First-principles data

[RPBE//r2SCAN+rVV10] amorphous SiO2 with 4.1 × 10¹⁴ F atoms/cm², etch step (*O)SiF3 + CHF3(g) → *OCHF2 + SiF4(g) (CHF3 breaking the last Si-O back bond; once the site has reacted with 2 HF), at the Si that starts bonded to F at 1.56, F at 1.57, F at 1.57 and O at 1.60 Å, whose 1.60 Å bond breaks, 1.45 nm² cell (remark: not checked against measurements; one patch of a glass that a learned potential made; one site of one small amorphous model; the surface is metastable, as it has a lower form): reactant adsorption energy (negative if bound) = 0.14 eV, E_rxn (non-interacting products minus non-interacting reactants) = -0.18 eV, reaction energy from separated reactants to separated products at the most favorable site found = -0.17 eV, reaction energy before product desorption (relative to isolated reactants) = 0.18 eV